{"compound": "ScIn4N5", "space_group": "I-4m2", "method": "MACE-MPA-0 (machine-learned potential)", "remark": "without LO-TO splitting", "highest phonon wavenumber at q = 0 (without LO–TO splitting) [cm^-1]": 587}
{"compound": "chalcopyrite BeSiN2", "method": "HSE06", "remark": "without LO-TO splitting", "highest phonon wavenumber at q = 0 (without LO–TO splitting) [cm^-1]": 912}
{"compound": "Rb4ClBr3", "space_group": "Pm-3m", "system": "+2.4% uniaxial strain along [110], other dimensions held", "method": "HSE06", "remark": "without LO-TO splitting", "highest phonon wavenumber at q = 0 (without LO–TO splitting) [cm^-1]": 91}
{"compound": "Ni2Pt2Al", "space_group": "C2/m", "method": "EAM (force field)", "remark": "without LO-TO splitting", "highest phonon wavenumber at q = 0 (without LO–TO splitting) [cm^-1]": 303}
{"compound": "HfNbMn2", "space_group": "P4/mmm", "method": "BEEF-vdW", "remark": "without LO-TO splitting", "highest phonon wavenumber at q = 0 (without LO–TO splitting) [cm^-1]": 267}
{"compound": "Sc2GaAl2N5", "space_group": "R3m", "method": "r²SCAN", "remark": "without LO-TO splitting", "highest phonon wavenumber at q = 0 (without LO–TO splitting) [cm^-1]": 755}
{"compound": "BeAl2Te4", "space_group": "I-4", "method": "PET-OMat-S (machine-learned potential)", "remark": "without LO-TO splitting", "highest phonon wavenumber at q = 0 (without LO–TO splitting) [cm^-1]": 445}
{"compound": "Ga5N3P2", "space_group": "R3m", "method": "r²SCAN", "remark": "without LO-TO splitting", "highest phonon wavenumber at q = 0 (without LO–TO splitting) [cm^-1]": 655}
{"compound": "Ag2HgSiS4", "space_group": "I-42m", "method": "PBEsol", "remark": "without LO-TO splitting", "highest phonon wavenumber at q = 0 (without LO–TO splitting) [cm^-1]": 496}
{"compound": "MgCu2SiSeTe3", "space_group": "Cm", "system": "biaxially strained by +1.5% in the (001) plane", "method": "HSE06", "remark": "without LO-TO splitting", "highest phonon wavenumber at q = 0 (without LO–TO splitting) [cm^-1]": 380}
{"compound": "Li3YSc2S3Te3", "space_group": "P31m", "system": "-0.8% biaxial strain in the (10-10) plane", "method": "r²SCAN", "remark": "without LO-TO splitting", "highest phonon wavenumber at q = 0 (without LO–TO splitting) [cm^-1]": 400}
{"compound": "InAl3P3As", "space_group": "P3m1", "method": "GFN1-xTB (tight binding)", "remark": "without LO-TO splitting", "highest phonon wavenumber at q = 0 (without LO–TO splitting) [cm^-1]": 418}
{"compound": "NiB", "space_group": "Cmcm", "system": "+3% shear strain between [010] and [100]", "method": "HSE06", "remark": "without LO-TO splitting", "highest phonon wavenumber at q = 0 (without LO–TO splitting) [cm^-1]": 797}
{"compound": "La2IrRh", "space_group": "Fm-3m", "method": "PBEsol", "remark": "without LO-TO splitting", "highest phonon wavenumber at q = 0 (without LO–TO splitting) [cm^-1]": 117}
{"compound": "Nb2VRh", "space_group": "P4/mmm", "system": "biaxially strained by +1.5% in the (001) plane", "method": "HSE06", "remark": "without LO-TO splitting", "highest phonon wavenumber at q = 0 (without LO–TO splitting) [cm^-1]": 288}
{"compound": "InAlO3", "space_group": "R-3", "method": "r²SCAN", "remark": "without LO-TO splitting", "highest phonon wavenumber at q = 0 (without LO–TO splitting) [cm^-1]": 693}
{"compound": "NiAs-type TiS", "method": "PET-MAD-S 1.6 (machine-learned potential)", "remark": "without LO-TO splitting", "highest phonon wavenumber at q = 0 (without LO–TO splitting) [cm^-1]": 331}
{"compound": "TiVNb2N2", "space_group": "Imm2", "method": "PBEsol", "remark": "without LO-TO splitting", "highest phonon wavenumber at q = 0 (without LO–TO splitting) [cm^-1]": 702}
{"compound": "BaPdAs2", "space_group": "Cmcm", "method": "SevenNet-l3i5 (machine-learned potential)", "remark": "without LO-TO splitting", "highest phonon wavenumber at q = 0 (without LO–TO splitting) [cm^-1]": 186}
{"compound": "BAl4As4Sb", "space_group": "Imm2", "method": "PBEsol", "remark": "without LO-TO splitting", "highest phonon wavenumber at q = 0 (without LO–TO splitting) [cm^-1]": 552}
{"compound": "ZrCdGa2", "space_group": "P4/mmm", "method": "BEEF-vdW", "remark": "without LO-TO splitting", "highest phonon wavenumber at q = 0 (without LO–TO splitting) [cm^-1]": 205}
{"compound": "ZrNbMoIr", "space_group": "F-43m", "method": "HSE06", "remark": "without LO-TO splitting", "highest phonon wavenumber at q = 0 (without LO–TO splitting) [cm^-1]": 230}
{"compound": "In4Al2P3Sb3", "space_group": "P3m1", "system": "+1.6% uniaxial deformation along [11-20]", "method": "MACE-MPA-0 (machine-learned potential)", "remark": "without LO-TO splitting", "highest phonon wavenumber at q = 0 (without LO–TO splitting) [cm^-1]": 397}
{"compound": "BaCaBeSb2", "space_group": "Cmc21", "system": "at 1.5 GPa", "method": "r²SCAN", "remark": "without LO-TO splitting", "highest phonon wavenumber at q = 0 (without LO–TO splitting) [cm^-1]": 373}
{"compound": "InSiTe3", "space_group": "P-31m", "system": "-0.8% uniaxial deformation along [1-100]", "method": "r2SCAN+D3(BJ)", "remark": "without LO-TO splitting", "highest phonon wavenumber at q = 0 (without LO–TO splitting) [cm^-1]": 490}
{"compound": "AsSeCl", "space_group": "P63mc", "method": "r2SCAN+D3(BJ)", "remark": "without LO-TO splitting", "highest phonon wavenumber at q = 0 (without LO–TO splitting) [cm^-1]": 296}
{"compound": "In2Ga3P5", "space_group": "R3m", "method": "r²SCAN", "remark": "without LO-TO splitting", "highest phonon wavenumber at q = 0 (without LO–TO splitting) [cm^-1]": 380}
{"compound": "K3F2Br", "space_group": "Immm", "system": "+4.5% [100] uniaxial strain, lateral dimensions fixed", "method": "HSE06", "remark": "without LO-TO splitting", "highest phonon wavenumber at q = 0 (without LO–TO splitting) [cm^-1]": 208}
{"compound": "NaSc2BiO6", "space_group": "R3", "system": "at 4 GPa", "method": "SevenNet-0 (machine-learned potential)", "remark": "without LO-TO splitting", "highest phonon wavenumber at q = 0 (without LO–TO splitting) [cm^-1]": 628}
{"compound": "Zr2As", "space_group": "I4/mmm", "system": "at 4 GPa", "method": "HSE06", "remark": "without LO-TO splitting", "highest phonon wavenumber at q = 0 (without LO–TO splitting) [cm^-1]": 296}
{"compound": "Cs5H3F2", "space_group": "C2/m", "system": "+2.4% (001) biaxial strain, out-of-plane dimension fixed", "method": "r²SCAN", "remark": "without LO-TO splitting", "highest phonon wavenumber at q = 0 (without LO–TO splitting) [cm^-1]": 625}
{"compound": "TiLi", "space_group": "P4/nmm", "method": "HSE06", "remark": "without LO-TO splitting", "highest phonon wavenumber at q = 0 (without LO–TO splitting) [cm^-1]": 334}